DFT results

| compound | case | method | rise of the AlF (at 83.23 fs) [Å] | rise of the AlF (at 106.87 fs) [Å] | rise of the AlF (at 136.94 fs) [Å] | rise of the AlF (at 190.98 fs) [Å] | rise of the AlF (at 262.85 fs) [Å] |
|---|---|---|---|---|---|---|---|
| (110)-oriented aluminum with 8.9 × 10¹⁴ fluorine atoms/cm² added to its bare surface | recoil ejection of AlF from the surface, kick along the outward normal to the group AlF as a whole, which has 4 Al-F and 1 Al-Al bonds to the surface and whose Al lies 1.43 Å below the highest atom, 0.90 nm² cell at 0 K, one trajectory after a recoil of 11.63 eV | r2SCAN molecular dynamics | 3.51 | 4.04 | 4.54 | 5.02 | 5.51 |